Calculated properties

4H-CSi, (F(C) + Vac(C)) complex, on the hexagonal site of C and the quasi-cubic site of C, net spin 1 μB at charge +2 and 0 μB at charge +1, in a metastable form at charge +2; r2SCAN (remark: it has rearranged away from the named sites; such values missed their lab check); lattice relaxation energy in charge state +2, starting from the relaxed structure of charge state +1: 0.55 eV; S (q = +2, from the q = +1 geometry): 15; effective phonon energy ħΩ in charge state +2, along the +2/+1 configuration coordinate: 33 meV; lattice relaxation energy in charge state +1, starting from the relaxed structure of charge state +2: 0.53 eV; S (q = +1, from the q = +2 geometry): 13; effective phonon energy ħΩ in charge state +1, along the +2/+1 configuration coordinate: 35 meV
m-HfO₂, (N(O) + Vac(O)) complex, on the O site with 3 Hf neighbours at a mean 2.08 Å and the O site with 3 Hf neighbours at a mean 2.08 Å, net spin 0 μB at charge +3 and 1 μB at charge +2, in a metastable form at charge +3; r2SCAN (remark: one charge is never the lowest (negative U); such values missed their lab check); lattice relaxation energy in charge state +2, starting from the relaxed structure of charge state +3: 3.64 eV